First-principles data

Formula, Space group, System, Method, Result, measured
CuGeAsS, "R3m, No. 160", -, r²SCAN+rVV10, shear modulus G 40 GPa; modulus of elasticity in tension 102 GPa, -
AuLaSb2, "P4/nmm, No. 129", -, PBEsol, bulk modulus 75 GPa, -
α-SnS, Pnma, no spin, r²SCAN+rVV10, heat of formation -0.52 eV/atom, SnS (Pnma): formation enthalpy = -100 kJ/mol (298 K)
Rh7Cr, "Fm-3m, No. 225", -, r2SCAN, bulk modulus 258 GPa, -
DyPdAuSi2, I-4m2, -, r2SCAN, atomic volume 17.5 A^3/atom, -
Ca5TeS4, "I4/mmm, No. 139", -, r2SCAN, shear modulus G 38 GPa; modulus of elasticity in tension 91 GPa, -
In2Cu2SeS3, "C2, No. 5", nickel interstitial defect (Ni_i), "r²SCAN, against HSE06's band edges", donor depth below E_c 0.25 eV; depth of the deepest CTL from the closest band edge 0.25 eV, -
ThFe5Al7, Imm2, -, r2SCAN, heat of formation -0.33 eV/atom, -
Zr5Sb3S, "P63/mcm, No. 193", (0001) face, PBEsol, WF 3.48 eV, -
Nb12CoBi3O36, "P1, No. 1", -, r2SCAN, calculated VBM–CBM gap 0.92 eV, -
Ga4Fe9LaC, "I4/mcm, No. 140", -, r2SCAN, net spin moment 1.39 μB per atom, -
Mn2Mg11O13, "Immm, No. 71", -, HSE06, largest atom-resolved magnetic moment 4.16 μB; μ_0M 0.00 T; E(lowest non-FM order) − E(FM) -59 meV per magnetic atom, -